Simulation summary

rhombohedral Al2NP (space group R3m), biaxial ε_∥ = +0.75%, (0001) plane by revPBE -> volume 15.7 Å3/atom
Ba4Zr3SnO12 (space group P4/mmm), -1% biaxial strain in the (001) plane by rigid-ion Morse (force field) -> volume 14.4 Å3/atom